First-principles data

Q: What does DFT (r2SCAN) give for a Ga atom (bonded to 4 O; 2.91 Å from the defect) at an O vacancy holding one H (charge -1; as H on metal; the missing O was bonded to 1 In, 2 Ga and 1 Zn; nearest metals Ga at 1.9 Å, Ga at 2.2 Å, In at 2.3 Å, Ga at 2.9 Å and Zn at 3.0 Å) in InGaZnO4 in a low-density amorphous state at 4.75 g/cm³ (remark: not checked against measurements; a learned potential made the glass; metals trap two of the electrons, and in HSE06 such forms are almost never as stable as charge +1; without the cell's charged background, about 0.2 eV higher per unit of positive charge; with the core hole its sign may differ)?
A: The initial-state Ga 1s binding-energy shift (relative to its element's mean in the defect-free film) is -0.44 eV and the initial-state Ga 1s binding-energy shift (relative to the same atom without the defect) is -0.10 eV.